Calculated properties

Crystal, Case, Method, Remark, Result
an α-In2Se3-type monolayer of Ga2S3, "at -2% biaxial strain, in a form with sixfold metals and the middle anion moved along a lattice vector, on the polar form's lattice", r²SCAN, not checked against measurements, energy relative to the polar form 112.93 meV per 5-atom cell
H* + WOF4* → HF* + WOF3* on Si-terminated tetragonal WSi2(112), -, r2SCAN+rVV10//rev-vdW-DF2, this method puts whole depositions too far uphill, "energy change of the surface reaction, each species adsorbed on its own -0.47 eV"
Pt_6/ZrN(100) (clean surface), unreacted with the surface, GGA-PBEsol, "the same calculation in r2SCAN+rVV10 missed its lab check; a larger cell may hold a lower, longer shape", energy of the heaped or upright form less the flat-lying form 0.16 eV
amorphous SiO2 with a surface Si-CH3 density of 4.1 nm⁻², "C atom (in a molecule with no bond to the surface; bonded to 2 C and S) of intact adsorbed PhSH, coverage 0.69 per nm²", HSE06 ΔSCF on r2SCAN+rVV10 geometries, "its lab check passed, but had no case like this; one small patch, and a learned potential made the glass", "C 1s core-level binding energy (CLBE, from the surface's pre-adsorption vacuum level, aligned to one measured peak) 290.15 eV"